## Ti6CrGa5 [Immm], (001) surface, 18.0 Å film
PBEsol results
work function: 4.4 eV

## trigonal AlTa2Zr3C2(11-20) surface [P3m1], 7.9 Å thick
r²SCAN+SOC results
work function: 3.2 eV

## rhombohedral Bi2Sn4P(10-11) surface [R-3m], 3.7 Å thick
HSE06 results
work function: 4.3 eV

## monoclinic NbHf2VC4(010) surface [C2/m], 7.9 Å thick
r²SCAN results
work function: 3.6 eV

## tetragonal GaHfSc2(110) surface [P4/mmm], 9.0 Å thick
MS-PBEl results
work function: 3.5 eV

## rhombohedral InSc2S(11-20) surface [R-3m], 3.5 Å thick
r²SCAN results
work function: 3.5 eV

## ZrTeS4, Br substituting for S (next to 2 Te and 1 Zr) in a sheet, 1/48 substitution
r²SCAN+D3(BJ)-ATM results
remark: doubtful: the cells may differ in a second way, such as a distortion that only some of them made, so their differences needn't come from the stated change
work function: 4.8 eV

## cubic RuWGe2(110) surface [Fm-3m], 4.3 Å thick
HSE06 results
work function: 4.7 eV

## tetragonal MoZr5(110) surface [P4/mmm], 4.7 Å thick
PBEsol results
work function: 4.1 eV

## orthorhombic SnPdLa(001) surface [Pnma], 15.8 Å thick
r²SCAN+SOC results
work function: 3.0 eV

## Cr2Rh5 [C2/c], (001) surface, 13.5 Å film
PBEsol results
work function: 4.6 eV

## triclinic ordered TiTa0.5Nb1.5(100) surface [P-1], 10.4 Å thick
vdW-DF-cx results
work function: 3.6 eV

## tetragonal Al5NbTi2(100) surface [I4/mmm], 3.9 Å thick
HSE06 results
work function: 4.3 eV

## tetragonal CuBaAs(100) surface [I41md], 11.0 Å thick
optPBE-vdW results
work function: 3.3 eV

## rhombohedral ReCsCl6(11-20) surface [R-3], 9.3 Å thick
PBEsol results
work function: 6.0 eV

## orthorhombic Pd4Ge(100) surface [Cmmm], 8.0 Å thick
mBEEF results
work function: 4.6 eV

## MoSi2-type PdTi2(101) surface [I4/mmm], 14.7 Å thick
AM05 results
work function: 2.7 eV

## tetragonal CuUPO(100) surface [P4/nmm], 7.4 Å thick
r²SCAN results
work function: 3.7 eV

## tetragonal Al6Ta(001) surface [I4/mmm], 14.3 Å thick
HSE06 results
work function: 4.5 eV

## tetragonal Zr2ScMg(110) surface [P4mm], 8.9 Å thick
PBEsol results
work function: 3.6 eV

## Ta5Se2, neutral Ta vacancy defect (next to 14 Ta) in a sheet, 28-atom supercell
MS0 results
work function: 3.9 eV

## hexagonal ZnLaMg(10-10) surface [P-62m], 6.4 Å thick
HSE06 results
work function: 2.7 eV

## tetragonal VWO4(110) surface [I41md], 9.4 Å thick
r²SCAN results
work function: 5.4 eV

## tetragonal In2FeSe4(101) surface [I-42m], 15.4 Å thick
PBEsol results
work function: 4.9 eV

## tetragonal Pt3Co(110) surface [P4/mmm], 7.7 Å thick
mTASK results
work function: 4.9 eV

## tetragonal CoIr3(100) surface [I4/mmm], 7.5 Å thick
HSE06 results
work function: 5.1 eV

## PtSi, thin film exposing the (100) face, approx. thickness 8 Å, Ge instead of the outermost Si
rev-vdW-DF2 results
work function: 4.9 eV

## InZn2Mg3, thin film exposing the (110) face, slab thickness of about 9 Å, indexed in the ordered cell, Mg atoms nearest the surface replaced with Ag
SG4 results
work function: 4.0 eV

## LaRhSiN [P4/nmm], (100) surface, 4.0 Å film
r²SCAN+SOC results
work function: 3.1 eV

## monoclinic AgAu8Pd2(110) surface [C2/m], 7.8 Å thick
HSE06 results
work function: 5.0 eV

## YRu2CP [Cmcm], (100) surface, 5.6 Å film
HSE03 results
work function: 4.0 eV

## monoclinic Nb2TaHf3C6(010) surface [C2/m], 14.4 Å thick
HSE12s results
work function: 3.6 eV